First-principles data

r2SCAN meta-GGA predicts that FeCo4Ni7 (P-1) has a C44 of 102 GPa, a C55 of 77.8 GPa, a C66 of 127 GPa, a C14 of -3.4 GPa, a C15 of -41.6 GPa and a C16 of -0.8 GPa.
r2SCAN meta-GGA predicts that Am1 Li1 S2 (R-3m) has a net spin moment of 1.50 μB/atom.
r2SCAN+rVV10 predicts that C10H12CoN2O8P2 (P-1) has a carbon 2p occupation number per atom of 2.6, a centroid of the occupied C 2p PDOS (E_VBM = 0) of -5.52 eV, a phosphorus 3p occupation number per atom of 1.1, a centroid of the occupied P 3p PDOS (E_VBM = 0) of -7.03 eV, an oxygen 2p occupation number per atom of 5.0 and a centroid of the occupied O 2p PDOS (E_VBM = 0) of -4.72 eV.
r2SCAN+U predicts that Co1 Cu2 O7 Ra2 Y1 (Pmmm) has a nearest-neighbour bond length d(Co–O) of 1.80 Å, a nearest-neighbour bond length d(Cu–O) of 1.95 Å, a nearest-neighbour bond length d(Y–O) of 2.40 Å and a nearest-neighbour bond length d(Ra–O) of 2.78 Å.